According to r2SCAN shifted to the HSE06 gap, RhMgF₆ (R3̄) has a long-wavelength limit of the optical refractive index n∞ of 1.72, a high-frequency dielectric constant ε∞ of 2.96, a RI at 589 nm of 1.93, a Δn(λ → ∞) of 0.055, an optical birefringence at 589 nm of 0.204 and a photon energy at which the direct absorption coefficient reaches 1 μm⁻¹ of 2.32 eV.